Simulation summary

Crystal	Case	Method	Remark	Substrate deformation energy E_def,sub [eV]	Adsorbate preparation energy [eV]	Adsorbate-surface interaction energy E_int at the adsorbed geometry [eV]	Nonlocal dispersion contribution to the adsorption energy [eV]	ΔZPE of adsorption [eV]	Highest normal-mode wavenumber of the adsorbate in the harmonic approximation [cm-1]
BH₃ adsorbed on clean cubic TaN(100) (distorted)	adsorbed without dissociation, 0.65/nm²	r2SCAN+rVV10	the thin slab distorts; the surface is metastable, as it has a lower form	0.30	1.60	-4.72	-0.16	0.14	2536